* Mn3O4 (Fd-3m), 8 GPa: GGA-PBEsol lattice constant a 8.079 Å, density 5.765 g/cm³, mean distance to the nearest neighbour 1.920 Å, mean distance from the Mn site to its first shell of neighbours 1.925 Å; vs experimental value: Mn3O4 (tetragonal, I41/amd) at ambient pressure: density 4.84 g/cm³ (298 K)
* RbSrLaTeO6 (F-43m), +1.6% biaxial strain in the (111) plane: HSE06@PBE (remark: doubtful: the cells may differ in a second way, such as a distortion that only some of them made, so their differences needn't come from the stated change) computed smallest direct gap 4.750 eV
* CsCl-type LiAu (Pm-3m): SevenNet-0 (machine-learned potential) formation energy -0.52 eV/atom
* L12 Al3Sc, constrained to the ScGa3 lattice: GGA-PBEsol mean distance to the nearest neighbour 2.861 Å, mean distance from the Al site to its 12 nearest neighbours 2.861 Å
* ScSbSeTe2 (R3m), -1% biaxial strain in the (0001) plane: PBE+D3(BJ) lattice constant a 4.016 Å, lattice constant c 29.43 Å, density 6.072 g/cm³, mean distance to the nearest neighbour 2.852 Å, shortest distance from Se to its first shell of neighbours 2.776 Å, longest distance from Se to its first shell of neighbours 3.115 Å
* SbTe4Y (P-6m2), 1.5 GPa: GGA-PBE density of states within about 0.2 eV of the Fermi level 0.571 states/eV per atom
* WMo3N4 (P-6m2): DFT-LDA elastic constant C33 833.5 GPa, elastic constant C44 252.0 GPa, Poisson's ratio (Hill average) 0.252, longitudinal speed of sound in a polycrystal 8.026 km/s, transverse speed of sound in a polycrystal 4.623 km/s, elastic Debye temperature 715.4 K
* Al2Ge3Li2O12Si (P1), under uniaxial strain of +0.8% in the [100] direction: HSE06@PBE computed smallest direct gap 5.545 eV